Computed values

- pristine nickel (111) substrate, surface Ni atom (bonded to H and 9 Ni, and to C of the adsorbate; level with the adsorbate-free surface's top heavy atom; one of 2 alike) beside the adsorbed product of the step ZnEt2 → ZnEt* + Et*, adsorbed at an areal density of 1.20/nm²: PBEsol ΔSCF on r2SCAN+rVV10 geometries (remark: its lab check passed, but had no case like this; the product may have lower forms; about the mean of a spin-split line) binding energy offset of the nickel 2p3/2 photoemission peak from the substrate's own peak -0.17 eV
- bare NiSi (010) substrate (Pnma axes, b < a, c), surface Ni atom (bonded to 5 Si, and to Ta of the adsorbate; 0.2 Å below the adsorbate-free surface's top heavy atom) beside intact adsorbed TaF5, adsorbed at an areal density of 0.89/nm²: PBEsol ΔSCF on r2SCAN+rVV10 geometries (remark: its lab check passed, but had no case like this; the thin slab distorts; the surface is metastable, as it has a lower form; partly dissociated, with a bond stretched by over 18%; at best metastable, as a reacted form is lower) binding energy offset of the nickel 2p3/2 photoemission peak from the substrate's own peak 0.14 eV